Calculated properties

| compound | space group | method | result |
|---|---|---|---|
| YNi5Al7 | Imm2 | DFT (r2SCAN) | ⟨q_Bader⟩(Y) 1.57 e; ⟨q_Bader⟩(Ni) -1.88 e; ⟨q_Bader⟩(Al) 1.12 e |
| Sc2CuNaSe4 | Cmcm | DFT (r2SCAN) | ⟨q_Bader⟩(Na) 0.87 e; ⟨q_Bader⟩(Cu) 0.33 e; ⟨q_Bader⟩(Sc) 1.80 e; ⟨q_Bader⟩(Se) -1.20 e |
| Tl8S3I2 | C2/m | r²SCAN+rVV10 | ⟨q_Bader⟩(Tl) 0.50 e; ⟨q_Bader⟩(S) -0.99 e; ⟨q_Bader⟩(I) -0.53 e |
| CrAlMgS4 | Imma | DFT (r2SCAN) | ⟨q_Bader⟩(Mg) 1.70 e; ⟨q_Bader⟩(Al) 2.34 e; ⟨q_Bader⟩(Cr) 1.45 e; ⟨q_Bader⟩(S) -1.37 e |